Calculated properties

HSE run on hexagonal CoFe2Mn(11-20) (P-6m2), slab thickness = 4.9 Å finished: computed band gap = 0.00 eV
HSE run on SrAgIn2Sn (I4mm), (100) surface, 6.9 Å film finished: computed band gap = 0.00 eV